Relaxed structures from a DFT study of these cases:
- an O vacancy with added H and F near the interface of monoclinic HfO2(001) on amorphous SiO2
- an O vacancy near the interface of monoclinic HfO2(001) on amorphous SiO2

They can include metastable forms and reference structures, such as a clean host or a free molecule. Learned potentials proposed many of the starting structures, and made any amorphous part.

A periodic cell (FHHf50O177Si39), relaxed in HSE06:
268
Lattice="11.4649 0 0 0.1224 11.5557 0 0 0 26.6217" pbc="T T T"
O 10.495 1.874 0.115
O 0.534 4.11 0.052
O 2.881 8.669 0.102
O 7.939 8.858 0.108
O 3.446 11.352 0.085
O 1.192 6.754 0.23
O 6.162 4.174 0.308
O 2.784 2.323 0.512
O 9.621 5.318 0.515
O 0.585 9.327 0.519
O 7.446 0.282 0.638
Hf 5.681 11.428 0.678
O 5.466 7.027 0.76
Hf 3.556 6.801 0.944
Hf 9.998 9.031 0.981
Hf 0.786 2.251 1.221
Hf 7.758 4.503 1.256
Hf 9.126 0.804 1.413
Hf 4.726 3.214 1.38
Hf 0.127 5.603 1.586
Hf 2.407 10.123 1.555
Hf 6.824 8.01 1.679
O 1.191 0.331 1.777
O 8.307 2.7 1.818
O 3.614 4.923 1.754
O 5.849 9.743 1.881
O 10.627 7.369 2.011
O 5.467 1.469 2.352
O 10.13 10.702 2.417
O 0.906 3.792 2.542
O 7.748 6.18 2.477
O 3.285 8.367 2.57
O 10.821 1.761 2.736
O 8.618 8.681 2.722
O 6.3 4.035 2.825
O 1.668 6.281 2.832
O 3.862 10.979 2.772
O 3.545 2.869 3.22
O 10.325 5.13 3.228
O 8.152 0.572 3.298
O 1.257 9.753 3.279
O 5.892 7.594 3.494
Hf 0.21 0.013 3.652
Hf 7.148 2.306 3.684
Hf 2.622 4.631 3.691
Hf 9.494 6.979 3.715
Hf 4.835 9.357 3.74
Hf 3.974 1.068 4.018
Hf 1.771 7.941 4.133
Hf 8.669 10.308 4.104
Hf 10.859 3.365 4.152
Hf 6.32 5.7 4.178
O 1.939 0.806 4.395
O 6.656 10.044 4.447
O 8.857 3.066 4.495
O 4.325 5.403 4.473
O 11.229 7.566 4.57
O 5.864 1.323 5.024
O 1.309 3.646 5.097
O 8.226 5.936 5.136
O 10.552 10.559 5.054
O 3.648 8.257 5.158
O 11.152 1.472 5.324
O 4.376 10.727 5.339
O 6.61 3.785 5.378
O 2.072 6.083 5.417
O 8.957 8.386 5.376
O 3.598 2.05 5.889
O 1.369 8.962 5.933
O 8.285 11.273 5.943
O 10.504 4.382 5.963
O 5.964 6.586 6.056
Hf 1.598 1.743 6.263
Hf 8.486 4.056 6.345
Hf 10.857 8.621 6.344
Hf 6.282 10.952 6.286
Hf 3.935 6.36 6.372
Hf 9.909 0.42 6.707
Hf 5.321 2.755 6.701
Hf 3.116 9.657 6.742
Hf 0.782 5.072 6.786
Hf 7.707 7.341 6.804
O 2.125 11.439 7.014
O 8.934 2.213 7.081
O 4.367 4.532 7.128
O 6.709 9.104 7.08
O 11.319 6.858 7.244
O 6.216 1.051 7.637
O 1.659 3.353 7.702
O 10.883 10.274 7.65
O 8.591 5.635 7.813
O 4.009 7.954 7.76
O 0.108 1.301 7.919
O 4.799 10.515 7.916
O 7.013 3.631 7.986
O 2.465 5.91 8.045
O 9.361 8.182 8.037
O 8.868 0.098 8.544
O 4.294 2.436 8.517
O 2.043 9.31 8.532
O 11.176 4.709 8.612
O 6.678 7.02 8.687
Hf 7.89 1.871 8.875
Hf 5.662 8.794 8.93
Hf 1.1 11.119 8.851
Hf 3.346 4.205 8.966
Hf 10.239 6.496 9.07
Hf 4.729 0.602 9.271
Hf 0.193 2.889 9.336
Hf 9.374 9.822 9.356
Hf 7.099 5.186 9.457
Hf 2.519 7.551 9.461
O 2.725 0.283 9.603
O 9.636 2.572 9.734
O 7.396 9.524 9.684
O 5.104 4.888 9.856
O 0.553 7.043 9.916
O 6.624 0.836 10.218
O 11.292 10.077 10.194
O 2.026 3.183 10.286
O 4.445 7.737 10.385
O 0.475 0.952 10.502
O 7.362 3.274 10.532
O 8.959 5.381 10.512
O 5.131 10.219 10.503
O 2.847 5.6 10.665
O 9.716 7.873 10.729
O 4.341 1.609 11.034
O 11.256 3.915 11.246
O 2.108 8.713 11.161
O 8.983 10.877 11.17
Hf 2.35 1.19 11.475
Hf 9.252 3.546 11.488
O 6.715 6.112 11.525
Hf 7.016 10.435 11.576
Hf 4.705 5.89 11.656
Hf 0.172 8.088 11.718
Hf 10.825 11.322 11.791
Hf 6.155 2.141 11.85
Hf 1.577 4.542 12.03
Hf 3.901 9.438 11.953
F 9.827 1.644 12.15
Hf 8.374 7.045 12.328
O 2.998 11.099 12.267
O 7.563 8.755 12.381
O 5.061 3.881 12.518
O 1.42 6.799 12.745
O 11.01 9.615 12.738
O 6.757 0.495 12.831
O 2.584 2.857 12.771
O 7.749 2.904 13.011
O 10.364 6.46 13.005
O 4.023 7.603 12.967
O 0.655 0.548 13.116
O 5.418 10.283 13.149
O 3.301 5.321 13.287
Si 4.004 3.116 13.542
O 4.826 1.673 13.564
Si 2.762 6.813 13.652
O 9.553 4.113 13.761
O 0.641 4.546 13.755
Si 5.484 0.148 14.079
Si 10.725 5.25 14.084
O 1.748 9.753 14.229
O 8.104 6.817 14.323
Si 8.678 2.789 14.352
Si 0.976 11.217 14.444
H 9.617 1.681 14.456
O 3.732 3.456 15.056
O 2.479 7.387 15.134
O 10.985 10.924 15.136
O 4.398 11.271 15.127
O 6.556 0.601 15.27
O 1.789 0.418 15.53
O 9.297 8.839 15.54
Si 1.881 8.836 15.578
O 10.698 5.416 15.679
Si 8.306 7.552 15.738
O 7.9 2.788 15.773
Si 10.556 9.678 16.091
O 0.394 8.701 16.175
Si 3.225 11.246 16.179
Si 6.791 1.722 16.394
O 6.889 7.996 16.354
Si 4.262 3.627 16.552
O 2.827 9.7 16.56
O 4.518 5.209 16.715
O 5.558 2.7 16.757
O 8.906 6.63 16.955
Si 10.26 5.797 17.183
O 3.473 0.481 17.529
O 4.624 7.766 17.529
O 10.208 10.276 17.536
O 3.109 3.129 17.562
Si 6.116 8.403 17.701
O 7.175 0.933 17.763
O 11.439 6.69 17.819
O 6.284 10 17.802
Si 4.133 6.261 17.879
O 2.553 6.206 18.142
O 10.077 4.57 18.252
Si 2.948 1.747 18.379
O 1.398 1.54 18.745
Si 6.97 11.177 18.682
Si 1.15 6.429 18.886
O 6.648 7.773 19.117
Si 9.985 10.575 19.097
O 4.963 5.752 19.168
O 8.385 10.706 19.342
O 10.62 0.372 19.526
O 3.886 1.836 19.682
Si 10.745 4.353 19.741
O 0.696 5.146 19.763
O 1.294 7.727 19.802
O 5.86 11.451 19.823
Si 0.308 1.417 19.928
Si 6.128 6.51 19.985
O 10.669 9.385 19.966
O 11.02 2.82 20.097
O 7.369 5.531 20.271
O 1.74 10.157 20.506
Si 4.748 0.867 20.639
Si 0.645 8.957 20.576
O 9.783 4.902 20.92
O 1.099 0.995 21.295
O 5.437 6.88 21.417
O 3.63 0.053 21.526
O 5.782 1.781 21.466
Si 8.302 5.068 21.508
Si 2.164 11.259 21.627
O 5.193 4.259 21.951
O 7.708 3.653 22.094
O 0.457 8.538 22.126
Si 6.21 3.057 22.329
Si 5.018 5.768 22.518
O 8.284 6.244 22.645
O 3.536 5.887 23.092
O 1.746 10.613 23.076
Si 0.745 9.369 23.471
O 5.994 5.903 23.801
O 6.036 2.517 23.858
Si 7.396 6.652 23.952
O 10.803 9.871 24.052
O 7.128 8.211 24.239
O 10.107 0.75 24.36
O 11.246 3.017 24.417
O 1.715 4.715 24.358
Si 3.225 5.217 24.542
O 8.283 10.449 24.517
O 3.518 1.469 24.58
O 1.341 8.406 24.618
O 10.719 5.529 24.76
Si 9.797 10.82 24.845
Si 4.801 2.465 24.879
O 4.143 3.928 24.914
Si 0.343 4.39 25.065
Si 11.091 1.654 25.217
O 8.151 6.057 25.26
Si 7.276 9.439 25.297
O 1.125 1.11 25.684
O 3.455 6.253 25.702
O 5.944 10.218 25.717
Si 9.678 6.232 25.766
Si 2.766 1.125 25.975
O 10.141 7.733 26.023
Si 1.384 8.232 26.212
O 5.209 1.857 26.348
O 9.955 10.811 26.463

A periodic cell (FHHf50O177Si39, charge -1, net moment 1 μB), relaxed in HSE06:
268
Lattice="11.4649 0 0 0.1224 11.5557 0 0 0 26.6217" pbc="T T T"
O 10.499 1.843 0.107
O 0.529 4.092 0.052
O 2.874 8.656 0.093
O 7.94 8.837 0.096
O 3.457 11.338 0.086
O 1.181 6.745 0.215
O 6.18 4.165 0.309
O 2.789 2.313 0.516
O 9.631 5.309 0.506
O 0.587 9.322 0.519
O 7.454 0.263 0.634
Hf 5.687 11.413 0.694
O 5.45 7.028 0.765
Hf 3.541 6.795 0.964
Hf 9.998 9.024 0.979
Hf 0.789 2.243 1.222
Hf 7.774 4.493 1.259
Hf 9.129 0.794 1.415
Hf 4.746 3.206 1.394
Hf 0.135 5.597 1.587
Hf 2.416 10.115 1.556
Hf 6.828 7.995 1.677
O 1.203 0.326 1.771
O 8.322 2.689 1.812
O 3.631 4.91 1.752
O 5.868 9.736 1.885
O 10.633 7.361 1.998
O 5.485 1.459 2.359
O 10.14 10.697 2.403
O 0.922 3.788 2.538
O 7.756 6.176 2.463
O 3.3 8.371 2.566
O 10.832 1.757 2.731
O 8.625 8.679 2.712
O 6.317 4.026 2.827
O 1.698 6.284 2.806
O 3.88 10.979 2.765
O 3.569 2.87 3.226
O 10.34 5.13 3.222
O 8.167 0.572 3.297
O 1.271 9.757 3.273
O 5.908 7.595 3.494
Hf 0.229 0.018 3.656
Hf 7.167 2.305 3.698
Hf 2.64 4.632 3.693
Hf 9.508 6.984 3.714
Hf 4.856 9.363 3.747
Hf 3.993 1.067 4.031
Hf 1.79 7.945 4.136
Hf 8.682 10.306 4.109
Hf 10.876 3.365 4.158
Hf 6.336 5.698 4.183
O 1.957 0.813 4.39
O 6.67 10.053 4.447
O 8.873 3.07 4.489
O 4.341 5.405 4.467
O 11.246 7.578 4.551
O 5.887 1.329 5.033
O 10.568 10.57 5.043
O 1.33 3.655 5.088
O 8.24 5.946 5.115
O 3.669 8.267 5.153
O 11.173 1.483 5.318
O 4.396 10.74 5.335
O 6.631 3.793 5.387
O 2.092 6.095 5.397
O 8.974 8.398 5.358
O 3.622 2.055 5.895
O 1.39 8.975 5.919
O 8.304 11.278 5.94
O 10.523 4.389 5.952
O 5.979 6.593 6.047
Hf 1.616 1.758 6.273
Hf 10.874 8.642 6.339
Hf 6.299 10.97 6.301
Hf 8.506 4.066 6.355
Hf 3.951 6.37 6.375
Hf 9.925 0.436 6.717
Hf 5.345 2.762 6.724
Hf 3.137 9.671 6.747
Hf 0.801 5.086 6.785
Hf 7.722 7.355 6.796
O 2.151 11.454 7.006
O 8.954 2.228 7.081
O 4.395 4.546 7.125
O 6.718 9.117 7.068
O 11.34 6.877 7.213
O 10.91 10.288 7.639
O 6.241 1.058 7.656
O 1.682 3.368 7.689
O 8.605 5.66 7.767
O 4.029 7.968 7.754
O 0.133 1.312 7.91
O 4.818 10.536 7.918
O 7.045 3.638 8.008
O 2.484 5.927 8.026
O 9.377 8.209 8.01
O 8.893 0.118 8.54
O 4.324 2.455 8.531
O 2.059 9.329 8.513
O 11.204 4.741 8.589
O 6.701 7.043 8.676
Hf 7.936 1.898 8.919
Hf 5.686 8.816 8.932
Hf 1.135 11.147 8.853
Hf 3.367 4.225 8.971
Hf 10.259 6.529 9.058
Hf 4.774 0.629 9.308
Hf 0.198 2.921 9.345
Hf 9.394 9.837 9.36
Hf 7.13 5.214 9.464
Hf 2.53 7.569 9.466
O 2.76 0.316 9.601
O 9.664 2.572 9.739
O 7.411 9.573 9.663
O 5.127 4.9 9.861
O 0.565 7.094 9.901
O 11.306 10.14 10.184
O 6.664 0.882 10.263
O 2.061 3.206 10.275
O 8.998 5.431 10.408
O 4.469 7.762 10.38
O 0.512 1.001 10.492
O 5.161 10.252 10.498
O 7.397 3.315 10.592
O 2.877 5.617 10.638
O 9.738 7.943 10.688
O 4.388 1.637 11.073
O 2.136 8.786 11.117
O 11.287 3.917 11.202
O 8.99 10.929 11.163
Hf 2.384 1.224 11.482
O 6.742 6.109 11.507
Hf 9.255 3.614 11.569
Hf 7.041 10.447 11.592
Hf 4.741 5.897 11.657
Hf 0.167 8.225 11.698
Hf 10.824 11.451 11.768
Hf 6.217 2.173 11.941
Hf 3.917 9.449 11.924
Hf 1.58 4.587 12.011
O 3.019 11.12 12.248
F 9.826 1.725 12.26
Hf 8.445 7.03 12.345
O 7.558 8.729 12.306
O 5.07 3.901 12.56
O 1.478 6.83 12.585
O 11.055 9.785 12.714
O 2.577 2.893 12.786
O 6.737 0.485 12.899
O 4.033 7.622 12.96
O 0.675 0.638 13.116
O 7.785 2.96 13.139
O 9.358 4.954 13.091
O 10.514 7.058 13.132
O 5.421 10.239 13.136
O 3.284 5.34 13.29
O 4.847 1.698 13.623
Si 3.998 3.129 13.562
O 0.475 4.732 13.63
Si 2.74 6.842 13.59
Si 10.631 5.593 13.911
Si 5.401 0.084 14.074
O 1.67 9.812 14.213
O 8.083 6.95 14.331
Si 0.892 11.274 14.432
H 9.891 2.958 14.564
Si 8.434 3.221 14.658
O 4.168 11.251 14.957
O 3.686 3.473 15.073
O 2.355 7.406 15.056
O 10.884 11.011 15.1
O 6.358 0.27 15.398
O 10.501 5.494 15.524
Si 1.767 8.85 15.525
O 1.656 0.413 15.608
O 9.143 9.01 15.581
Si 8.245 7.658 15.749
O 8.006 2.177 15.846
O 0.269 8.751 16.109
Si 10.465 9.778 16.069
Si 3.122 11.204 16.133
Si 6.71 1.433 16.44
O 6.794 7.986 16.365
O 2.74 9.656 16.534
O 5.577 2.583 16.649
Si 4.288 3.53 16.551
O 4.586 5.096 16.79
O 8.908 6.779 16.972
Si 10.214 5.849 17.071
O 3.486 0.393 17.477
O 10.203 10.354 17.547
O 3.146 3.027 17.579
O 4.557 7.663 17.566
O 11.479 6.655 17.667
Si 6.038 8.312 17.733
O 6.99 0.787 17.899
Si 4.104 6.148 17.912
O 6.157 9.895 17.932
O 2.521 6.078 18.112
O 10.025 4.625 18.158
Si 2.955 1.631 18.362
O 1.403 1.417 18.732
Si 1.119 6.416 18.806
Si 6.887 11.031 18.815
O 6.615 7.652 19.116
Si 9.951 10.555 19.114
O 4.871 5.68 19.255
O 8.35 10.589 19.39
O 10.552 0.358 19.59
Si 10.686 4.357 19.642
O 3.895 1.689 19.665
O 0.606 5.193 19.728
O 1.292 7.738 19.694
Si 0.28 1.393 19.892
O 11.026 2.823 19.944
O 10.666 9.355 19.949
Si 6.078 6.426 20.012
O 5.839 11.281 20.023
O 7.304 5.426 20.28
Si 0.65 8.932 20.536
O 1.72 10.159 20.504
Si 4.719 0.784 20.709
O 9.73 4.83 20.861
O 1.054 1.008 21.286
O 5.74 1.755 21.486
Si 8.273 5.002 21.497
O 5.439 6.847 21.454
O 3.568 0.048 21.615
Si 2.1 11.264 21.64
O 5.19 4.231 21.997
O 7.703 3.59 22.112
O 0.485 8.483 22.087
Si 6.198 3.016 22.352
Si 5.016 5.742 22.558
O 8.265 6.194 22.623
O 3.532 5.868 23.119
O 1.654 10.611 23.074
Si 0.699 9.326 23.443
O 5.995 5.89 23.835
O 6.045 2.478 23.881
Si 7.405 6.634 23.943
O 10.73 9.794 23.99
O 7.146 8.199 24.222
O 10.143 0.702 24.338
O 11.234 2.992 24.42
O 1.722 4.663 24.365
O 8.256 10.457 24.514
O 3.526 1.456 24.591
Si 3.222 5.19 24.566
O 1.315 8.401 24.61
O 10.734 5.515 24.753
Si 9.787 10.784 24.821
Si 4.809 2.446 24.899
O 4.159 3.912 24.925
Si 0.34 4.362 25.066
Si 11.099 1.62 25.213
O 8.172 6.046 25.243
Si 7.269 9.425 25.293
O 1.136 1.093 25.679
O 3.441 6.227 25.722
O 5.936 10.196 25.724
Si 9.694 6.224 25.76
Si 2.772 1.112 25.985
O 10.151 7.726 26.012
Si 1.375 8.225 26.207
O 5.217 1.844 26.365
O 9.962 10.779 26.434

A periodic cell (FHHf50O177Si39, charge -1, net moment 1 μB), relaxed in HSE06:
268
Lattice="11.4649 0 0 0.1224 11.5557 0 0 0 26.6217" pbc="T T T"
O 10.521 1.828 0.102
O 0.525 4.086 0.056
O 2.898 8.652 0.101
O 7.958 8.831 0.083
O 3.477 11.337 0.08
O 1.199 6.741 0.222
O 6.212 4.165 0.291
O 2.81 2.313 0.505
O 9.645 5.319 0.487
O 0.611 9.324 0.525
O 7.479 0.256 0.63
Hf 5.711 11.415 0.697
O 5.47 7.031 0.763
Hf 3.563 6.796 0.982
Hf 10.021 9.025 0.975
Hf 0.812 2.246 1.216
Hf 7.802 4.495 1.248
Hf 9.153 0.793 1.41
Hf 4.78 3.21 1.385
Hf 0.16 5.598 1.586
Hf 2.447 10.12 1.556
Hf 6.855 7.993 1.669
O 1.232 0.33 1.762
O 8.35 2.691 1.797
O 3.666 4.908 1.751
O 5.904 9.739 1.883
O 10.659 7.363 1.988
O 5.519 1.464 2.351
O 10.171 10.7 2.396
O 0.956 3.791 2.533
O 7.785 6.181 2.451
O 3.334 8.38 2.571
O 10.862 1.763 2.723
O 8.654 8.684 2.704
O 6.344 4.032 2.809
O 1.737 6.29 2.797
O 3.919 10.986 2.755
O 3.608 2.876 3.218
O 10.374 5.14 3.217
O 8.199 0.579 3.292
O 1.308 9.767 3.274
O 5.939 7.603 3.486
Hf 0.267 0.028 3.649
Hf 7.203 2.317 3.686
Hf 2.681 4.638 3.689
Hf 9.544 6.996 3.709
Hf 4.895 9.373 3.744
Hf 4.032 1.075 4.024
Hf 10.917 3.373 4.149
Hf 1.829 7.952 4.137
Hf 8.721 10.313 4.102
Hf 6.371 5.707 4.171
O 1.996 0.825 4.378
O 6.711 10.051 4.449
O 8.912 3.091 4.462
O 4.378 5.417 4.462
O 11.284 7.596 4.539
O 5.928 1.341 5.022
O 10.608 10.581 5.033
O 1.373 3.668 5.08
O 8.276 5.961 5.094
O 3.715 8.28 5.155
O 11.216 1.496 5.306
O 4.441 10.752 5.333
O 6.667 3.809 5.357
O 2.136 6.114 5.391
O 9.015 8.413 5.352
O 3.662 2.071 5.882
O 10.566 4.402 5.939
O 1.437 8.982 5.919
O 8.349 11.284 5.932
O 6.022 6.616 6.036
Hf 1.66 1.77 6.263
Hf 8.544 4.088 6.326
Hf 10.916 8.664 6.334
Hf 6.347 10.981 6.296
Hf 3.996 6.396 6.374
Hf 9.97 0.449 6.705
Hf 5.386 2.781 6.705
Hf 3.187 9.68 6.748
Hf 0.844 5.108 6.771
Hf 7.76 7.379 6.789
O 8.982 2.237 7.031
O 2.194 11.462 6.986
O 4.442 4.568 7.115
O 6.782 9.149 7.096
O 11.382 6.9 7.197
O 6.286 1.077 7.638
O 10.969 10.31 7.624
O 1.731 3.389 7.677
O 8.643 5.687 7.729
O 4.082 7.984 7.763
O 0.183 1.333 7.898
O 4.874 10.546 7.922
O 7.082 3.667 7.958
O 2.531 5.948 8.023
O 9.42 8.235 8.015
O 8.954 0.142 8.53
O 4.379 2.476 8.511
O 2.113 9.348 8.515
O 11.267 4.781 8.569
O 6.745 7.07 8.671
Hf 1.179 11.161 8.835
Hf 7.999 1.939 8.884
Hf 3.42 4.246 8.96
Hf 10.304 6.557 9.044
Hf 5.755 8.848 8.97
Hf 4.854 0.64 9.278
Hf 0.249 2.959 9.319
Hf 7.172 5.225 9.421
Hf 9.424 9.866 9.374
O 2.833 0.335 9.549
Hf 2.578 7.586 9.465
O 9.72 2.664 9.639
O 7.452 9.607 9.732
O 5.168 4.932 9.86
O 0.605 7.127 9.896
O 6.776 0.858 10.225
O 11.364 10.15 10.163
O 2.117 3.236 10.265
O 9.029 5.444 10.321
O 4.512 7.793 10.397
O 0.598 1.024 10.486
O 7.429 3.326 10.526
O 5.195 10.306 10.533
O 2.921 5.643 10.642
O 9.767 7.951 10.715
O 4.443 1.684 11.012
O 2.181 8.806 11.126
O 11.346 3.979 11.168
O 9.079 10.952 11.153
Hf 2.497 1.281 11.385
Hf 9.287 3.707 11.505
O 6.789 6.164 11.496
Hf 4.797 5.916 11.645
Hf 0.183 8.217 11.714
Hf 7.111 10.635 11.656
Hf 10.912 11.464 11.746
Hf 6.31 2.098 11.908
Hf 3.92 9.509 11.908
F 9.917 1.793 12.023
Hf 1.616 4.614 12.018
O 2.946 11.157 12.243
Hf 8.416 7.135 12.392
O 7.528 8.836 12.383
O 5.138 3.869 12.556
O 1.515 6.838 12.588
O 11.09 9.784 12.697
O 2.625 2.898 12.784
O 9.395 5.022 13.006
O 4.054 7.71 12.986
O 7.448 0.62 13.143
O 7.923 2.979 13.051
O 10.521 7.123 13.228
O 5.407 10.494 13.197
O 0.488 0.619 13.297
O 3.36 5.382 13.288
Si 4.061 3.123 13.531
O 4.871 1.625 13.597
O 0.49 4.766 13.627
Si 2.784 6.875 13.589
Si 10.619 5.601 13.904
Si 8.293 1.729 14.039
Si 4.975 0.092 14.279
H 9.703 1.457 14.265
O 7.957 6.868 14.334
O 1.555 9.784 14.314
Si 0.649 11.172 14.535
O 3.706 11.332 14.984
O 3.786 3.429 15.059
O 2.368 7.39 15.069
O 10.642 10.783 15.136
O 5.967 0.227 15.543
O 10.425 5.384 15.507
O 7.758 2.009 15.556
Si 1.685 8.774 15.576
Si 8.093 7.462 15.802
O 9.032 8.784 15.75
O 1.262 0.285 15.85
O 0.194 8.588 16.151
Si 10.356 9.57 16.162
Si 2.792 11.176 16.285
O 6.648 7.847 16.395
Si 6.565 1.415 16.457
Si 4.259 3.561 16.576
O 2.598 9.595 16.643
O 5.561 2.639 16.804
O 4.491 5.136 16.807
O 8.692 6.475 16.97
Si 10.082 5.667 17.056
O 3.299 0.388 17.545
O 3.069 3.04 17.539
O 4.426 7.7 17.621
O 10.159 10.172 17.637
O 11.265 6.561 17.708
Si 5.938 8.286 17.755
O 7.008 0.757 17.863
Si 3.969 6.178 17.927
O 6.148 9.869 17.902
O 9.974 4.419 18.128
O 2.377 6.096 18.054
Si 2.855 1.691 18.394
O 1.308 1.542 18.79
Si 0.972 6.354 18.787
Si 6.851 11.014 18.797
O 6.508 7.641 19.142
Si 9.89 10.493 19.176
O 4.713 5.705 19.285
O 8.287 10.578 19.429
O 10.511 0.314 19.557
Si 10.606 4.273 19.641
O 3.839 1.747 19.663
O 0.548 5.078 19.686
O 1.128 7.669 19.687
Si 0.191 1.371 19.943
Si 5.963 6.409 20.023
O 5.763 11.308 19.952
O 10.882 2.763 20.095
O 10.571 9.34 20.093
O 7.181 5.39 20.254
O 1.669 10.083 20.5
Si 0.579 8.871 20.577
Si 4.66 0.801 20.678
O 9.643 4.879 20.789
O 0.984 0.929 21.302
O 5.688 1.745 21.476
Si 8.195 5.005 21.452
O 5.378 6.84 21.479
O 3.518 0.026 21.557
Si 2.061 11.201 21.624
O 5.159 4.223 22.022
O 7.671 3.577 22.071
O 0.491 8.405 22.125
Si 6.172 3.002 22.341
Si 4.989 5.733 22.59
O 8.203 6.198 22.573
O 1.665 10.554 23.069
O 3.508 5.86 23.152
Si 0.707 9.281 23.46
O 6.057 2.456 23.868
O 5.983 5.891 23.853
Si 7.395 6.638 23.926
O 10.74 9.768 23.991
O 7.141 8.203 24.21
O 10.169 0.683 24.325
O 11.217 2.988 24.421
O 1.74 4.607 24.388
O 8.272 10.452 24.504
O 3.548 1.447 24.586
Si 3.225 5.166 24.596
O 1.335 8.374 24.627
O 10.765 5.524 24.742
Si 9.803 10.77 24.815
Si 4.83 2.433 24.898
O 4.189 3.902 24.935
Si 0.341 4.349 25.068
Si 11.113 1.608 25.207
O 8.203 6.053 25.199
Si 7.281 9.425 25.286
O 1.156 1.093 25.662
O 3.445 6.204 25.748
Si 9.715 6.234 25.742
O 5.952 10.2 25.722
Si 2.789 1.109 25.979
O 10.173 7.733 26.003
Si 1.398 8.22 26.222
O 5.245 1.838 26.363
O 9.981 10.773 26.427
